DFT results

According to DD-r2SCAN, an Ir$_{\mathrm{Si}}$ center in Si (net spin 1 μB at charge 0 and 0 μB at charge -1) (remark: such values missed their lab check) has a Franck-Condon photoionization energy for electron release from charge -1 of 0.33 eV, a vertical emission energy for recombination of a valence band hole with the defect in charge state -1 of 0.82 eV and a vertical optical transition energy for hole ionization at q = 0 of 1.11 eV.

According to DFT (r2SCAN), a nearest-neighbor C$_{\mathrm{Si}}$–V$_{\mathrm{Si}}$ pair in 4H-SiC (on the hexagonal site of Si and the quasi-cubic site of Si, net spin 2 μB at charge -2 and 1 μB at charge -3) (remark: the spin is unsure; such energies were too low in their lab check) has a Franck-Condon photoionization energy for electron release from charge -3 of 0.45 eV and a vertical emission energy for recombination of a valence band hole with the defect in charge state -3 of 2.16 eV.

At the DFT (r2SCAN) level, a nearest-neighbor Y$_{\mathrm{Al}}$–V$_{\mathrm{O}}$ pair in α-Al$_2$O$_3$ (net spin 1 μB at charge -1 and 0 μB at charge -2) (remark: the spin is unsure; a lower electronic state was found; such energies were too low in their lab check) shows a Franck-Condon photoionization energy for electron release from charge -2 of 1.20 eV and a vertical emission energy for recombination of a valence band hole with the defect in charge state -2 of 5.95 eV.

According to hybrid DFT (HSE06), a Cl$_{\mathrm{As}}$ center in GaAs (net spin 0 μB at charge +2 and 1 μB at charge +1) (remark: one charge is never the lowest (negative U); such energies were too low in their lab check) has a Franck-Condon photoionization energy for electron release from charge +1 of 0.58 eV and a vertical emission energy for recombination of a valence band hole with the defect in charge state +1 of 0.77 eV.

At the DFT (r2SCAN) level, a vacancy of O in rutile GeO2 [P42/mnm] (net spin 0 μB at charge +2 and 1 μB at charge +1) (remark: one charge is never the lowest (negative U); such energies were too low in their lab check) shows a Franck-Condon photoionization energy for electron release from charge +1 of 2.06 eV and a vertical emission energy for recombination of a valence band hole with the defect in charge state +1 of 0.45 eV.

According to DD-r2SCAN, Sc on Hf's site next to interstitial Cu in monoclinic HfO2 [P21/c] (net spin 0 μB at charge 0 and 1 μB at charge -1, in a metastable form at charge 0) (remark: one charge is never the lowest (negative U); such values missed their lab check) has a Franck-Condon photoionization energy for electron release from charge -1 of 2.24 eV.

At the HISS level, Pt on Zr's site in monoclinic ZrO2 [P21/c] (net spin 2 μB at charge +2 and 1 μB at charge +1) (remark: the same atoms are lower as another defect; the host also self-traps holes; such values missed their lab check) shows a vertical optical transition energy for hole ionization at q = +2 of 1.53 eV.

At the hybrid DFT (HSE06) level, a nearest-neighbor Fe$_{\mathrm{Ga}}$–H$_{\mathrm{i}}$ pair in β-Ga$_2$O$_3$ (on the Ga site with 6 O neighbours at a mean 2.00 Å, net spin 4 μB at charge +2 and 5 μB at charge +1) (remark: the pair isn't bound at some charges; the host also self-traps holes; such energies were too low in their lab check) shows a vertical optical transition energy for hole ionization at q = +2 of 1.55 eV.

According to HISS, a nearest-neighbor S$_{\mathrm{C}}$–H$_{\mathrm{i}}$ pair in cubic diamond (C) (net spin 1 μB at charge 0 and 0 μB at charge -1) (remark: such values missed their lab check) has a Franck-Condon photoionization energy for electron release from charge -1 of 0.49 eV and a vertical emission energy for recombination of a valence band hole with the defect in charge state -1 of 5.53 eV.

According to HISS, a nearest-neighbor Zn$_{\mathrm{Ga}}$–V$_{\mathrm{Ga}}$ pair in ZnGaInO$_4$ [P2/m, #10] (with its cations ordered, net spin 1 μB at charge -1 and 0 μB at charge -2) (remark: one charge is never the lowest (negative U); the spin is unsure; the pair isn't bound at some charges; such values missed their lab check) has a Franck-Condon photoionization energy for electron release from charge -2 of 2.90 eV and a vertical emission energy for recombination of a valence band hole with the defect in charge state -2 of 1.15 eV.

According to hybrid DFT (HSE06), a V$_{\mathrm{P}}$ center in GaP (net spin 1 μB at charge -2 and 0 μB at charge -3) (remark: one charge is never the lowest (negative U); the same atoms are lower as another defect; such energies were too low in their lab check) has a Franck-Condon photoionization energy for electron release from charge -3 of 0.66 eV and a vertical emission energy for recombination of a valence band hole with the defect in charge state -3 of 1.60 eV.

According to hybrid DFT (HSE06), Y on Zr's site next to interstitial H in HfZrO4 [Pc] (net spin 1 μB at charge +1 and 0 μB at charge 0, in a metastable form at charge 0) (remark: the same atoms are lower as another defect; the host also self-traps holes; such energies were too low in their lab check) has a vertical optical transition energy for hole ionization at q = +1 of 1.89 eV.

At the DD-r2SCAN level, As on Al's site in wurtzite AlN [P63mc] (net spin 1 μB at charge -3 and 0 μB at charge -4) (remark: one charge is never the lowest (negative U); an unsure charge correction; such values missed their lab check) shows a Franck-Condon photoionization energy for electron release from charge -4 of 1.46 eV and a vertical emission energy for recombination of a valence band hole with the defect in charge state -4 of 5.18 eV.

According to hybrid DFT (HSE06), a nearest-neighbor N$_{\mathrm{O}}$–V$_{\mathrm{In}}$ pair in bixbyite In$_2$O$_3$ [Ia$\bar{3}$, #206] (on the In site with 6 O neighbours at a mean 2.19 Å, net spin 0 μB at charge +2 and 1 μB at charge +1) (remark: it has rearranged away from the named sites; one charge is never the lowest (negative U); such energies were too low in their lab check) has a Franck-Condon photoionization energy for electron release from charge +1 of 1.72 eV.

At the DD-r2SCAN level, a Sr$_{\mathrm{La}}$ center in hexagonal La$_2$O$_3$ (net spin 2 μB at charge +1 and 1 μB at charge 0) (remark: the same atoms are lower as another defect; the host also self-traps holes; such values missed their lab check) shows a vertical optical transition energy for hole ionization at q = +1 of 2.04 eV.

At the DFT (r2SCAN) level, a Ru$_{\mathrm{Ti}}$ center in rutile (TiO$_2$) (net spin 2 μB at charge +2 and 3 μB at charge +1) (remark: depends on the cell's size; the host also self-traps holes; such energies were too low in their lab check) shows a vertical optical transition energy for hole ionization at q = +2 of 0.75 eV.

At the hybrid DFT (HSE06) level, a Bi$_{\mathrm{Y}}$ center in cubic Y$_2$O$_3$ [Ia$\bar{3}$, #206] (on the Y site with 6 O neighbours at a mean 2.28 Å, net spin 1 μB at charge -3 and 0 μB at charge -4) (remark: one charge is never the lowest (negative U); it has rearranged away from the named sites; the same atoms are lower as another defect; such energies were too low in their lab check) shows a Franck-Condon photoionization energy for electron release from charge -4 of 1.48 eV.

At the HISS level, a nearest-neighbor Bi$_{\mathrm{Ge}}$–P$_{\mathrm{Ge}}$ pair in Ge (net spin 0 μB at charge +2 and 1 μB at charge +1) (remark: one charge is never the lowest (negative U); the pair isn't bound at some charges; such values missed their lab check) shows a Franck-Condon photoionization energy for electron release from charge +1 of 0.84 eV and a vertical emission energy for recombination of a valence band hole with the defect in charge state +1 of 0.22 eV.

According to DFT (r2SCAN), a Re$_{\mathrm{Zn}}$ center in ZnO (net spin 2 μB at charge +3 and 3 μB at charge +2) (remark: such energies were too low in their lab check) has a Franck-Condon photoionization energy for electron release from charge +2 of 1.22 eV.

According to DD-r2SCAN, a P$_{\mathrm{Si}}$ center in zircon-type ZrSiO$_4$ (net spin 0 μB at charge +1 and 1 μB at charge 0) (remark: one charge is never the lowest (negative U); such values missed their lab check) has a Franck-Condon photoionization energy for electron release from charge 0 of 2.03 eV and a vertical emission energy for recombination of a valence band hole with the defect in charge state 0 of 5.65 eV.

At the DFT (r2SCAN) level, interstitial O next to interstitial O in β-Si3N4 [P63/m] (net spin 0 μB at charge -2 and 1 μB at charge -3, in a metastable form at charge -2) (remark: a lower electronic state was found; one charge is never the lowest (negative U); the pair isn't bound at some charges; such energies were too low in their lab check) shows a Franck-Condon photoionization energy for electron release from charge -3 of 4.20 eV and a vertical emission energy for recombination of a valence band hole with the defect in charge state -3 of 0.79 eV.

According to DFT (r2SCAN), a V$_{\mathrm{O}}$ center in bromellite (BeO) (net spin 1 μB at charge -1 and 0 μB at charge -2) (remark: one charge is never the lowest (negative U); such energies were too low in their lab check) has a Franck-Condon photoionization energy for electron release from charge -2 of 2.86 eV and a vertical emission energy for recombination of a valence band hole with the defect in charge state -2 of 5.70 eV.